Calculated properties

BeZnTe2 [Pmc21] / PBEsol (remark: without LO-TO splitting) / highest optical phonon frequency at Γ: 476 cm-1
Rh2PdZn3 [P4/mmm] / PET-OMat-S (machine-learned potential) (remark: without LO-TO splitting) / highest optical phonon frequency at Γ: 214 cm-1